First-principles data

ωB97M-V//ωB97X-D3(BJ) predicts that the gas-phase ion-pair formation e⁻ + TiCl3(NH3) → TiCl2(NH3)⁺ + Cl⁻ + e⁻ (remark: not checked against measurements) has a 0 K thermochemical threshold energy of 7.71 eV.